DFT results

formula  symmetry  system  functional  remark  result  measured
Cu2InSe3  Cc  -  HSE06 hybrid DFT  -  theoretical band gap 0.00 eV  -
ZrAuGe2  P4/mmm  (111) surface  r2SCAN+rVV10  -  work function 4.33 eV  -
Cu₂HgS₃  Imm2  -  r2SCAN meta-GGA  -  formation energy -0.23 eV per atom  -
CuMg₆Pt₅  P2/m  (001) facet  RPBE  on (001), O next to Mg, H to Pt  barrier to splitting adsorbed H2O in RPBE 0.31 eV; transition-state energy for splitting H2O in RPBE -0.09 eV; energy of H2O's fragments side by side in RPBE -0.90 eV  -
Ga₃Sc₅  Pbam  without spin polarization  r2SCAN+rVV10  -  volume 20.2 Å³ per atom  -
yttrium chromite  Pnma  -  r2SCAN+U  -  formation energy -3.23 eV per atom  -
L10 FePt  P4/mmm  (101) surface  r2SCAN meta-GGA  on (101), next to Fe, at a higher saddle than the lowest, with the bond at 1.64 Å  transition-state energy for splitting H2S in r2SCAN -0.418 eV  -
Al₂Fe₃Si₃  P1̄  copper in an interstitial position  the study of a defect (r2SCAN, against HSE06's band edges)  -  defect's formation energy in mid-gap, under the growth that favours it 2.08 eV; interstitial's formation energy in mid-gap, from its element 1.86 eV  -
As₈B₁₅GaP₈  C2  (001) facet  r2SCAN meta-GGA  may be polar  surface energy 1.86 J/m²  -
Mg2TiO4  P4122  -  r2SCAN meta-GGA  -  shear modulus 79 GPa; Young's modulus 203 GPa  -
S₂Se₂Tl₃V  Fmm2  (311) facet  r2SCAN+rVV10  -  surface energy 0.34 J/m²  -
Mg15HgSn16As16P16  C2  -  HSEsol  -  theoretical band gap with spin-orbit coupling 1.54 eV; density 4.20 g/cm³; energy above competing phases 13 meV/atom  -
B₂Fe₅Si  I4/mcm  (114) facet  r2SCAN meta-GGA  -  surface energy 2.45 J/m²  -
TlHgAs3S6  P21/c  -  r2SCAN+rVV10  -  shear modulus 12 GPa; Young's modulus 30 GPa  -
CaF₄Pd  I4/mcm  -  r2SCAN meta-GGA  -  density 4.65 g/cm³; cohesive energy 4.36 eV/atom  density = 4.59 g/cm³ (KBrF4 type, pycnometry)
Fe₆LuSn₆  P6/mmm  -  r2SCAN meta-GGA  -  largest atomic moment 2.71 μB; magnetisation 0.00 T; size of the spin polarisation at Fermi level 0.00 %; lead of parallel spins over the best other order -9 meV per magnetic atom  -